When a sheet of ordered W0.5Mo0.5Se2 is calculated with HSEsol, the E_vac − E_VBM is 5.7 eV.
We ran r2SCAN on a sheet of germanium diselenide and found that its E_vac − E_VBM is 5.9 eV.
We ran r2SCAN on a sheet of BiAs3Se3Te3 (using the BiSb3Se3Te3 cell parameters) and found that its E_vac − E_VBM is 5.6 eV.
When a sheet of SnPbSSe (-0.75% biaxial strain in its plane) is calculated with PW91 (remark: doubtful), the E_vac − E_VBM is 4.6 eV.
When a sheet of ordered In0.5Ga0.5Te is calculated with PBE (remark: doubtful), the E_vac − E_VBM is 5.3 eV.
We ran PBE on a sheet of AsSbSTe2 (remark: doubtful) and found that its E_vac − E_VBM is 5.9 eV.
When a sheet of GeSb2Se4 (ε_biax = -1% in plane) is calculated with rev-vdW-DF2 (remark: doubtful), the E_vac − E_VBM is 5.7 eV.
When a sheet of SnS is calculated with PBE, the E_vac − E_VBM is 4.7 eV.
We ran HSE06@PBE on a sheet of BiSb3Te6 and found that its E_vac − E_VBM is 5.1 eV.
When a sheet of ordered W0.5Mo0.5S2 is calculated with PBEsol, the E_vac − E_VBM is 5.9 eV.
We ran HSEsol on a sheet of antimony(III) telluride (ε_biax = -3% in plane) and found that its E_vac − E_VBM is 5.0 eV.
When a sheet of Bi3SbTe6 (+2% uniaxial strain along a shortest lattice vector) is calculated with PBEsol, the E_vac − E_VBM is 5.3 eV.
When a sheet of WSSe is calculated with optB88-vdW (remark: doubtful), the E_vac − E_VBM is 5.3 eV.
We ran HSE06 on a sheet of Bi2Sb4Se3Te6 (+4% biaxial strain in its plane) and found that its E_vac − E_VBM is 5.7 eV.
When a sheet of ordered Mg0.5Cd0.5I1.25Cl0.75 (ε_biax = +2% in plane) is calculated with PBEsol, the E_vac − E_VBM is 6.3 eV.
When a sheet of TiPtSe4 (using the SnPtSe4 cell parameters) is calculated with PBE, the E_vac − E_VBM is 5.7 eV.